At the HSE06 with spin-orbit coupling level, Ca2GeN4Pb [Pmn21] shows an n-region electron density-of-states mass m_de of 0.27 m0 and a calculated E_g^dir − E_g of 0.03 eV.
At the HSE06 with spin-orbit coupling level, CuIIn2Se3 [Cm] shows an n-region electron density-of-states mass m_de of 0.21 m0 and a calculated E_g^dir − E_g of 0.00 eV.
According to HSE06 with spin-orbit coupling, Mg2OS [Pmmn] has an n-region electron density-of-states mass m_de of 0.55 m0 and a calculated E_g^dir − E_g of 0.01 eV.
At the HSE06 with spin-orbit coupling level, Ga4O7Sr [C2/c] shows an n-region electron density-of-states mass m_de of 0.39 m0 and a calculated E_g^dir − E_g of 0.00 eV.
At the HSE06 with spin-orbit coupling level, Mg3N4SnSr [Cm] shows an n-region electron density-of-states mass m_de of 0.24 m0 and a calculated E_g^dir − E_g of 0.02 eV.
At the HSE06 with spin-orbit coupling level, chalcopyrite AlCuSe2 [I-42d] shows an n-region electron density-of-states mass m_de of 0.19 m0 and a calculated E_g^dir − E_g of 0.00 eV.
According to HSE06 with spin-orbit coupling, BiS3Sb [Pnma] has an n-region electron density-of-states mass m_de of 0.55 m0 and a calculated E_g^dir − E_g of 0.05 eV.
At the HSE06 with spin-orbit coupling level, CuIn2LiTe4 [I-4] shows an n-region electron density-of-states mass m_de of 0.26 m0 and a calculated E_g^dir − E_g of 0.00 eV.